| compound | symmetry | case | functional | remark | result | experiment |
|---|---|---|---|---|---|---|
| beta-HgS | F-43m, cubic | (110) surface plane, slab thickness = 10.4 Å | PET-OMat-S (machine-learned potential) | - | surface energy 0.17 J m⁻² | - |
| C14 HfAl2 | P63/mmc | Zr substituting for Hf, 1 in 12 | vdW-DF-cx | - | DOS near EF (about ±0.4 eV) 0.356 states/eV per atom | - |
| MoCoSi | F-43m, cubic | vanadium on the molybdenum site, 1 out of 8 | DFT (PBEsol) | - | lattice constant a 5.471 Å; average distance from the dopant site to its 4 nearest neighbors 2.340 Å; per-atom volume change ΔV/V0 -0.851 % | - |
| Al4AsSb3 | R3m, rhombohedral | (11-20) surface plane, slab thickness = 10.7 Å | PBE+D3(BJ) | - | electron affinity (EA) 4.31 eV | - |
| Sc3InN4 | P4/mmm, tetragonal | (110) surface plane, slab thickness = 4.6 Å | r2SCAN+D3(BJ)-ATM | - | electron affinity (EA) 2.45 eV | - |
| LuScTaNbO8 | P2 | - | DFT (PBE) | - | formation enthalpy -3.14 eV/atom | - |
| Li6CdCl8 | Fm-3m | - | SevenNet-0+D3(BJ) (machine-learned potential) | - | Poisson's ratio (Voigt–Reuss–Hill average) 0.265; aggregate compressional wave velocity VP 5.070 km s⁻¹; polycrystalline shear wave velocity 2.867 km s⁻¹; Debye temperature from elastic constants 364.1 K | - |
| anatase TiO2 | I41/amd, tetragonal | - | RPBE | doubtful: it includes the strain energy of another functional's geometry | formation enthalpy -2.89 eV/atom | formation enthalpy -939.7 kJ/mol (anatase, 298 K) |